Simulation summary

rhombohedral YWN3 (space group R3c), neutral antisite Y on the W sublattice (Y_W), 40-atom cell by PBEsol => calculated widest gap near the Fermi level 1.313 eV, calculated gap between filled and empty levels 0.000 eV
YInSe2 (space group R3m), neutral Y vacancy, 28-atom cell by MS-PBEl => calculated widest gap near the Fermi level 0.533 eV, calculated gap between filled and empty levels 0.000 eV
monoclinic AlBrI2 (space group Cm), neutral antisite I on the Br sublattice (I_Br), 36-atom cell by DD-PBE0 => calculated widest gap near the Fermi level 4.443 eV, calculated gap between filled and empty levels 4.443 eV
tetragonal Cs3GeF7 (space group P4/mbm), Sb substituting for Ge (Sb_Ge), 1 in 4 by r2SCAN => calculated widest gap near the Fermi level 2.674 eV, calculated gap between filled and empty levels 0.767 eV
monoclinic Ag2CO3 by mBJ => calculated widest gap near the Fermi level 1.804 eV, calculated gap between filled and empty levels 1.804 eV; vs experiment: band gap 2.5 eV (monoclinic)
monoclinic TaCl4 (space group C2/m), neutral Cl vacancy (V_Cl) (site 2 of 3), 40-atom cell by r2SCAN+rVV10 => calculated widest gap near the Fermi level 1.183 eV, calculated gap between filled and empty levels 0.018 eV
Rb4Au2SbBi (space group Amm2) by HSE06 => calculated widest gap near the Fermi level 1.599 eV, calculated gap between filled and empty levels 1.599 eV
tetragonal scheelite BiVO4, Nb substituting for Bi (Nb_Bi), 1 in 4 by HSE06 (remark: doubtful) => calculated widest gap near the Fermi level 1.383 eV